- double perovskite WZnSr2O6 (P2_1/c), under uniaxial strain of -1.5% in the [010] direction: HSE06@PBE theoretical E_gap 4.95 eV
- HfGeO4 (P-4m2): GW (G₀W₀@PBE) theoretical E_gap 2.12 eV
- cubic RbF (Fm-3m), cell parameters taken from CsF: PBE theoretical E_gap 5.03 eV [measured: unstrained RbF (rock salt, Fm-3m): band gap 10.3 eV (mostly low-temperature values)]
- tetragonal ZnCu2SiTe4 (I-42m): PBEsol+U theoretical E_gap 0.39 eV [measured: band gap 1.47 eV (tetragonal)]
- CdSnO3 (Cm): PBE+D3(BJ) (remark: doubtful: the gap is so narrow that the bands may be crossed or inverted) theoretical E_gap 0.05 eV [measured: CdSnO3 (perovskite): band gap 3.0 eV]
- cubic AgInRbKCl6 (F-43m): r2SCANh theoretical E_gap 2.27 eV
- MgZnO2 (P3m1), +1% biaxial strain in the (0001) plane: WC theoretical E_gap 1.45 eV [measured: Mg0.5Zn0.5O (alloy): band gap 4.5 eV (film, metastable solid solution)]
- tetragonal SnZnO2 (P4mm): rev-vdW-DF2 theoretical E_gap 1.51 eV
- Sn3C2Ge (P3m1), at 6 GPa: r2SCAN theoretical E_gap 0.00 eV
- TiGa3 (Pm-3m): LDA theoretical E_gap 0.00 eV [measured: TiGa3 (tetragonal, I4/mmm): band gap 0 eV (a metal, no gap)]
- orthorhombic GeSiO4 (Cmmm): PBE0@PBE theoretical E_gap 5.80 eV
- α2-GaTi3, +1.5% axial strain along [11-20] at fixed cross-section: rev-vdW-DF2 theoretical E_gap 0.00 eV
- AuCu7O4 (P2/m): PBE theoretical E_gap 0.42 eV
- tetragonal Ti2KCP (P4mm), biaxially strained by -0.75% in the (110) plane: PBE theoretical E_gap 0.00 eV
- tetragonal Ni6GeSi (P4/mmm), -3% biaxial strain parallel to (001), zero out-of-plane strain: PBEsol theoretical E_gap 0.00 eV
- RuCo2NiSi8 (P4/mmm): LDA (VWN) theoretical E_gap 0.00 eV